First-principles data

Within PBEsol ΔSCF on HSE06+D3(BJ) geometries, an Al atom (bonded to 6 O at 1.84 to 2.04 Å; 6.1 Å into the amorphous Al2O3 from the interface) in a stack of a-Al2O3 on monolayer WSe2 (remark: atoms' shifts narrowly missed their lab check; one small model of the interface; the frozen core made Al's shifts 12% off in test molecules) is found to have a core-level Al 2p binding-energy shift (relative to the mean line inside the amorphous Al2O3) of -0.29 eV, an initial-state part of the Al 2p shift (relative to the mean line inside the amorphous Al2O3) of -0.26 eV and a final-state (screening) part of the Al 2p shift (relative to the mean line inside the amorphous Al2O3) of -0.03 eV.